compound & symmetry & system & method & remark & result \\
\hline
NbWS3Se & Cm & - & PBE+D3(BJ) & - & mean atomic volume 18.7 Å3/atom \\
(11-20) InAlAsSb surface & P3m1 & 10.8 Å thin film & LDA & - & ionization potential (IP) 5.05 eV \\
TiMoTe4 & P-6m2 & Sb substituting for Te (next to 3 Mo), under +1.5% of biaxial strain in the (0001) plane, 25% Sb & LDA & - & density of states within about 0.4 eV of the Fermi energy 0.791 states/eV per atom \\
(11-20) niobium monophosphide surface & P-6m2 & 11.6 Å thin film & GGA-PBE & - & mean distance to the closest neighbouring atom 2.510 Å; film thickness (nucleus to nucleus) 9.983 Å; minimum atomic pair distance r_min 2.453 Å \\
(0001) hexagonal lanthanum trichloride surface & - & 6.6 Å thin film & GGA-PBE & - & E_vac − E_CBM 3.60 eV \\
(0 1 0) nickel monophosphide surface & Pbca & 3.4 Å thin film & GGA-PBE & doubtful: it includes the strain energy of another functional's geometry & surface formation energy 0.68 J/m2 \\
MgVSbO6 & Cm & - & PET-OMAD-S (machine-learned potential) & - & highest phonon frequency at q = 0 for the cell used in the calculation 916.5 cm⁻¹ \\
Hg4Zn4Se3STe4 & Pm & - & Stillinger-Weber (force field) & - & Voigt–Reuss–Hill shear modulus 18.58 GPa; aggregate Young's modulus Y (VRH) 50.46 GPa; highest phonon frequency at q = 0 for the cell used in the calculation 397.6 cm⁻¹; E_mix (ref. HgZnSTe and HgZnSeTe, both R3m) 0.799 meV per atom \\